DFT results

1. ordered Hf0.5Zr0.5O2 (space group P-1, no. 2), La at the Zr position (La_Zr), an ordered alloy: DD-RSH-CAM distance from the La atom to its nearest neighbour, O (charge +1) 2.23 Å, displacement of the La atom from the lattice site (charge +1) 0.21 Å, distance from the La atom to its nearest neighbour, O (charge -1) 2.24 Å, displacement of the La atom from the lattice site (charge -1) 0.11 Å